At the r²SCAN+U level, LaTi(PO4)2 (C2) shows an electron effective mass of 23.00 m_e.

According to r2SCAN, Sc2(SeO3)(SeO4)(TeO3) (P21/c) has an electron effective mass of 5.30 m_e.

At the r2SCAN level, strontium metaphosphate (P21) shows an electron effective mass of 0.52 m_e.

At the r²SCAN+rVV10 level, Rb2GeTeSe2 (C2/m) shows an electron effective mass of 0.97 m_e.

According to r2SCAN, Zn(H2PO2)2·H2O (P21/c) has an electron effective mass of 1.50 m_e.

According to r²SCAN+U, Ca2ScUO6 (P21/c) has an electron effective mass of 1.90 m_e.

At the r²SCAN+U+rVV10 level, RbTl2MnBr6 (P1) shows an electron effective mass of 2.40 m_e.

At the r²SCAN+rVV10 level, NH4F (P-43m) shows an electron effective mass of 0.49 m_e.